Simulation summary

1. CsLiPaTe3 (P21/m): r2SCAN+rVV10 shifted to the HSE06 gap calculated onset–gap separation (E_onset − E_gap) 0.13 eV, photon energy hν at the 10 per micron onset of direct absorption 3.67 eV, optical absorption coefficient for vertical transitions at a wavelength of 589 nm 0.00 per μm, limiting efficiency of a 0.5-micrometre-thick solar cell based on the direct absorption spectrum 11.8 %
2. K2Hg2HfI6 (C2/m): r2SCAN+rVV10 Hf NQCC (absolute value) 138 MHz, highest NQR transition frequency for Hf 29.6 MHz
3. Pb(XeF2)3(AsF6)2 (C2/m): r2SCAN+rVV10 band-gap shift per unit pressure -86.4 meV/GPa, calculated volumetric deformation potential of the energy gap 1.98 eV, calculated direct-gap volume deformation potential a_V 1.98 eV, bulk modulus B 22.9 GPa
4. K2PbZn2S4 (C2/m): r2SCAN+rVV10 shifted to the HSE06 gap refractive index at 589 nm at 36° to the c axis 2.41, index of refraction along b at a wavelength of 589 nm 2.47, 589 nm refractive index along an indicatrix axis inclined at 14° to a 2.52